Q: What does r²SCAN give for In<sub>2</sub>GaAsSb<sub>2</sub> in P3m1 (-1.5% equibiaxial strain in (0001))?
A: The lattice constant a is 4.366 Å, the lattice constant c is 21.94 Å, the density is 5.666 g/cm³, the mean distance to the nearest neighbour is 2.668 Å, the shortest distance from In to its first shell of neighbours is 2.632 Å and the longest distance from In to its first shell of neighbours is 2.844 Å.

Task: estimate the HSE result for BaAg<sub>2</sub>GaGe in I4mm.
Answer: lowest optical phonon at the zone centre (negative if imaginary) 45.28 cm⁻¹

Q: What does r²SCAN give for La<sub>3</sub>YBi<sub>4</sub> in Cmmm?
A: The lowest optical phonon at the zone centre (negative if imaginary) is 48.51 cm⁻¹.

Task: estimate the LDA result for CdHg<sub>2</sub>ZnTe<sub>4</sub> in P-4m2 (remark: doubtful: the gap is so narrow that the bands may be crossed or inverted).
Answer: computed band gap 0.06 eV

Q: What does GGA-PBEsol give for Ag<sub>2</sub>TlBiI<sub>4</sub>Br<sub>2</sub> in P1?
A: The elastic Debye temperature is 84.86 K.

Task: estimate the Tersoff (force field) result for beta-cristobalite SiO2 in I-42d (+1.5% biaxial strain in the (100) plane).
Answer: energy relative to the unstrained cell 3.223 meV/atom and mean in-plane stress, positive in tension 2.153 GPa

Q: What does SCAN+rVV10 give for Hf2TaIn in P4/mmm?
A: The volume is 20.2 Å³/atom.

Q: What does GGA-PBEsol give for KIrSe<sub>2</sub> in P-3m1?
A: The formation energy is -0.64 eV/atom.

Q: What does PET-OMat-S (machine-learned potential) give for LuAlSn in P-6m2 (remark: without LO-TO splitting)?
A: The highest zone-center phonon frequency is 249 cm-1.

Task: estimate the PBEsol+DMFT result for Ti5MoN6 in P-62m (on the lattice of W5MoN6).
Answer: largest lasting moment of a d shell in the paramagnet 0.267 μB, largest instantaneous moment of a d shell 1.670 μB and mass enhancement of the quasiparticles 1.273

Task: estimate the r²SCAN result for Hg<sub>2</sub>Zn<sub>5</sub>S<sub>4</sub>Se<sub>3</sub> in R3m.
Answer: formation energy -0.69 eV/atom

Task: estimate the PET-MAD-S 1.6 (machine-learned potential) result for alpha-W2C in P-3m1.
Answer: volume 12.5 Å³/atom

Q: What does r²SCAN+rVV10 give for PtNiGe in P4/nmm?
A: The computed band gap is 0.00 eV.

Q: What does r²SCAN give for Zn<sub>2</sub>PBr in I-42d (remark: without LO-TO splitting)?
A: The highest zone-center phonon frequency is 413 cm-1.

Task: estimate the HSE result for MnCoTe in F-43m (+1.5% uniaxial strain along [111]).
Answer: density of states within about 0.2 eV of the Fermi level 0.332 states/eV per atom, spin polarisation near the Fermi level 94.83 % and largest spin moment on one atom 4.200 μB

Task: estimate the HSE result for SrCa<sub>3</sub>S<sub>4</sub> in P4/mmm (-1.5% uniaxial deformation along [110]) (remark: without LO-TO splitting).
Answer: highest zone-center phonon frequency 288 cm-1